Q: What does r2SCAN give for AgInSnS4 in #74 (at T = 300 K)?
A: The frequency below which heat is carried in 100 nm grains (50%) is 42 cm-1 and the frequency below which heat is carried in 100 nm grains (90%) is 172 cm-1.

Q: What does r2SCAN give for Be2SeS in #122 (at T = 300 K)?
A: The frequency below which heat is carried (50%) is 68 cm-1 and the frequency below which heat is carried (90%) is 154 cm-1.

Q: What does HSE06 give for WTeO6 in #148?
A: The electronic permittivity is 4.88, the refractive index is 2.21, the birefringence is 0.052, the reflectance below the gap is 0.142 and the electronic polarisability is 13.1 Å³ per formula unit.

Task: estimate the r2SCAN result for Ta2Ru3Sn2 in R3m.
Answer: powder d 97.5 pm/V, largest d with pump and harmonic polarised alike 230 pm/V and Miller ratio 0.007 pm/V

Task: estimate the r2SCAN result for Y2GeWO8 in #82 (remark: without LO-TO splitting).
Answer: highest zone-center phonon frequency 911 cm-1

Task: estimate the r²SCAN and r²SCAN+rVV10 result for Sn(PF6)F in #1.
Answer: highest polar longitudinal frequency 923 cm-1

Q: What does HSE06 + spin-orbit coupling give for holes in ZnAlON in Pca21?
A: The Seebeck coefficient at 600 K (doping 1e+18 per cm³) is 754 μV/K, the Seebeck coefficient at 600 K (doping 1e+19 per cm³) is 555 μV/K, the Seebeck coefficient at 600 K (doping 1e+20 per cm³) is 357 μV/K and the Seebeck coefficient at 600 K (doping 1e+21 per cm³) is 162 μV/K.

Q: What does r2SCAN give for CrV3Se6 in #2 (at T = 300 K)?
A: The lattice thermal conductivity is 1.8 W/(m K), the isotopically pure lattice thermal conductivity is 1.9 W/(m K), the lattice thermal conductivity in 100 nm grains is 1.5 W/(m K), the lattice thermal diffusivity is 0.96 mm²/s, the isochoric heat capacity is 1.92 MJ/(m³ K) and the heat capacity weighted anharmonic linewidth percent of frequency is 3.0.

Q: What does HSE06 + spin-orbit coupling give for valence-band holes in Ag2In2SiSe6 in #9?
A: The highest power factor over relaxation time (with a coefficient of at least 100 microvolt per K, 300 K) is 7.4 ×10¹⁰ W/(m K² s).

Task: estimate the r2SCAN result for PtCu7 in #225 (remark: without LO-TO splitting).
Answer: highest zone-center phonon frequency 264 cm-1

Task: estimate the r²SCAN+rVV10 result for Ba3Al2P4 in #62 (at T = 600 K).
Answer: lattice thermal conductivity within one 100 nm grain (a) 0.65 W/(m K), lattice thermal conductivity within one 100 nm grain (b) 1.0 W/(m K) and lattice thermal conductivity within one 100 nm grain (c) 0.67 W/(m K)

Q: What does HSE06 + spin-orbit coupling give for valence-band holes in dolomite (CaMg(CO3)2) (remark: The holes are so heavy that they may hop rather than move in bands, which the calculation assumes)?
A: The Seebeck coefficient at 300 K (doping 1e+18 per cm³) is 845 μV/K, the Seebeck coefficient at 300 K (doping 1e+19 per cm³) is 646 μV/K, the Seebeck coefficient at 300 K (doping 1e+20 per cm³) is 448 μV/K and the Seebeck coefficient at 300 K (doping 1e+21 per cm³) is 247 μV/K.

Task: estimate the r²SCAN + spin-orbit coupling result for valence-band holes in BaGa2O4 in #40.
Answer: Seebeck coefficient at 300 K (doping 1e+18 per cm³) 695 μV/K, Seebeck coefficient at 300 K (doping 1e+19 per cm³) 497 μV/K, Seebeck coefficient at 300 K (doping 1e+20 per cm³) 307 μV/K and Seebeck coefficient at 300 K (doping 1e+21 per cm³) 146 μV/K

Q: What does r2SCAN give for Sc4In2O9 in #165 (at T = 600 K)?
A: The median free path (heat carriers) is 37 nm, the median speed (heat carriers) is 3.6 km/s and the median lifetime (heat carriers) is 8.8 ps.

Task: estimate the r2SCAN result for monoclinic Cu2SiS3.
Answer: elastic constant (C46) -1.9 GPa

Task: estimate the r2SCAN result for Cs2NiFe(CN)6 in Fm-3m.
Answer: rms displacement along one axis at 0 K (Cs) 0.055 Å, rms displacement along one axis at 0 K (Ni) 0.043 Å, rms displacement along one axis at 0 K (Fe) 0.039 Å, rms displacement along one axis at 0 K (C) 0.062 Å and rms displacement along one axis at 0 K (N) 0.073 Å

Task: estimate the r2SCAN result for the Te 3d core level of Ta2Te3 in #12 (reference: NiTe2, in space group 164).
Answer: binding energy from the Fermi level 572.38 eV, binding energy shift -0.24 eV, initial state part of the shift -0.78 eV and screening part of the shift 0.55 eV

Task: estimate the r2SCAN result for NaP in P212121.
Answer: electron Frohlich coupling 1.36, electron polaron binding 28 meV, electron polaron mass 0.59 m_e, hole Frohlich coupling 1.52, hole polaron binding 31 meV and hole polaron mass 0.91 m_e

Q: What does r²SCAN + spin-orbit coupling give for electrons in RbSrCl3 in Pnma?
A: The highest power factor over relaxation time (300 K) is 2.7 ×10¹⁰ W/(m K² s), the highest power factor over relaxation time (600 K) is 7.4 ×10¹⁰ W/(m K² s) and the highest power factor over relaxation time (900 K) is 13 ×10¹⁰ W/(m K² s).

Task: estimate the r2SCAN result for Ru2ZrGe in Fm-3m.
Answer: rms displacement along one axis at 0 K (Ru) 0.032 Å, rms displacement along one axis at 0 K (Zr) 0.032 Å and rms displacement along one axis at 0 K (Ge) 0.038 Å

Q: What does HSE06 give for YAB (YAl3(BO3)4) in #155?
A: The electronic permittivity is 3.01, the refractive index is 1.74, the birefringence is 0.073, the reflectance below the gap is 0.072 and the electronic polarisability is 17.2 Å³ per formula unit.
As measured, YAl3(BO3)4 (R32) has a refractive index of 1.7553 (at 1064 nm, in the basal plane) and a size of the birefringence of 0.068 (single crystal, at 1064 nm).

Task: estimate the r2SCAN result for ThRh2Si2 in #139.
Answer: rms displacement at 298 K (Th, c) 0.067 Å, rms displacement at 298 K (Th, perpendicular to c) 0.063 Å, rms displacement at 298 K (Rh, c) 0.068 Å, rms displacement at 298 K (Rh, perpendicular to c) 0.058 Å, rms displacement at 298 K (Si, c) 0.067 Å and rms displacement at 298 K (Si, perpendicular to c) 0.066 Å

Q: What does r²SCAN+rVV10 give for BaCa2As2 in #164?
A: The formation energy is -1.42 eV/atom.

Task: estimate the r2SCAN result for Na6Pb3P4S16 in R3m.
Answer: powder d 14.7 pm/V, largest d with pump and harmonic polarised alike 19.8 pm/V and Miller ratio 0.212 pm/V